DFT results

When bis(2,4-dimethylpentadienyl)ruthenium adsorbed on a full inhibitor layer of bis(dimethylamino)dimethylsilane (bound by SiMe2(NMe2)2 + H* → SiC4H12N* + C2H7N; 2.1 per nm²), less one molecule per cell, on a-SiO2 (4.1 OH/nm²) (1.45 nm² supercell) is calculated with transition-state theory on HSE06-D3(BJ)//r2SCAN+rVV10 (remark: not checked against measurements; one patch of a glass that a learned potential made; the reference layer relaxed to a lower form; the slab has a lower form; with estimated vibrations), the Arrhenius activation energy of molecular desorption at 250 °C is 0.75 eV, the log10 of the rate coefficient for molecular desorption in s⁻¹ at 150 °C is 10.0, the log10 of the rate coefficient for molecular desorption in s⁻¹ at 250 °C is 11.8 and the log10 of the rate coefficient for molecular desorption in s⁻¹ at 350 °C is 12.9.

When individual Ca atom on a free-standing 1H-WS2 membrane with a defect cut from its upper face by removing one W and three S atoms bonded to it (adsorption minimum, atom coming from beneath the sheet) is calculated with r2SCAN+rVV10, the atoms-in-molecules (AIM) charge on Ca is 1.51 e, the Hirshfeld magnetic moment of Ca is 0.00 Bohr magnetons, the total magnetic moment is 0 Bohr magnetons, the minimum Ca–S distance is 2.66 Å and the minimum Ca–W distance is 3.16 Å.

When the gas-phase dissociative electron attachment e⁻ + SiF2(OSiMe3) → SiF(OSiMe3)⁻ + F is calculated with B2GP-PLYP-D3(BJ)//ωB97X-D3(BJ) (remark: not checked against measurements), the thermochemical threshold at 0 K is 4.54 eV.

We ran PBE0-D3(BJ)//ωB97X-D3(BJ) on the polar dissociation of an isolated TaH2Cl molecule to TaHCl⁺ and H⁻ by electron impact (remark: not checked against measurements) and found that its thermochemical threshold at 0 K is 10.02 eV.